Simulation summary

At the PBEsol level, CeMnNiGe2 (space group I-4m2) shows a calculated bandgap of 0.00 eV.